{"compound": "adsorbed AlCl4 on Al/Co-terminated CoAl(110)", "method": "rev-vdW-DF2", "remark": "a bond is so stretched that an adsorbate may be little more than its pieces; some starts fell apart, so it may be short-lived", "nearest surface Co distance from adsorbate Al [angstrom]": 2.47, "shortest adsorbate-surface Al-Al bond length [angstrom]": 2.85, "nearest surface Co distance from adsorbate Cl [angstrom]": 2.31, "nearest surface Al distance from adsorbate Cl [angstrom]": 2.44, "maximum Al–Cl bond distance in the adsorbate [angstrom]": 2.15}
{"compound": "Al(N(CH3)3) adsorbed on Co(0001)", "method": "rev-vdW-DF2", "nearest surface Co distance from adsorbate Al [angstrom]": 2.31, "Al-N bond length of the adsorbed species [angstrom]": 2.03, "C-N bond length of the adsorbed species [angstrom]": 1.49}